the Ge jump along Si¹⁺→O→C (Si²⁺ replaced by C) in SiO2/Si(110) interface structure A (crossing no. 10, θ(Si–O–Si) = 139°) strained by +4.2% was studied in PET-MAD (a learned potential), where its reaction energy of the hop equals -1.24 eV and its activation barrier E_a for the diffusion jump equals 1.40 eV.